According to PBEsol, Mn₂C (I4/mcm) has a unit cell dimension a of 4.744 Å, a lattice constant c of 4.470 Å, a mass density of 8.050 g/cm3 and a nearest-neighbor distance averaged over all atoms of 2.076 Å.

At the r2SCAN level, NbPd₃Ge₂ (P6₃/mmc) shows a formation energy from the elements of -0.33 eV atom⁻¹.

According to PBEsol, LiAgPbN₂ (P4̄m2) has a Hill-averaged shear modulus GH of 34.69 GPa, a polycrystalline Young's modulus (Hill) of 91.58 GPa, a second-order elastic constant C11 of 141.6 GPa, a second-order elastic constant C12 of 86.83 GPa, a second-order elastic constant C13 of 54.12 GPa and a second-order elastic constant C33 of 108.8 GPa.

According to HISS, Hf₃Zr₂NbN₆ (P3m1) has a calculated band gap of 0.00 eV.